free-standing (101) slab of polar orthorhombic (Pca21) HfO2 with 8 cation layers, polar axis [001], adsorbed species: NH2⁻ (positive face) and H⁺ (negative face), 1 each per 36 Å² | PBEsol on r2SCAN+rVV10 geometries (remark: not checked against measurements; sensitive to the arrangement of H) | electron potential energy in vacuum outside the positive polar surface minus that outside the negative one: 0.30 eV
free-standing (111) slab of polar orthorhombic (Pca21) Hf0.5Zr0.5O2 with 5 cation layers, polar axis c, Hf and Zr in alternate planes, with 1 × (O replaced by N on the positive face and H⁺ added on the negative face) per 45 Å² cell | r2SCAN on r2SCAN+rVV10 geometries (remark: not checked against measurements; sensitive to the arrangement of H) | electron potential energy in vacuum outside the positive polar surface minus that outside the negative one: 0.71 eV
free-standing (101) slab of polar orthorhombic (Pca21) ZrO2 with 8 cation layers, c as the polar axis, uptake of 4 H2O per surface plus transfer of 1 H⁺ from the positive to the negative surface, cell area 37 Å² | LDA on r2SCAN+rVV10 geometries (remark: not checked against measurements; some molecules are loosely bound and turn easily; sensitive to the arrangement of H) | electron potential energy in vacuum outside the positive polar surface minus that outside the negative one: 1.24 eV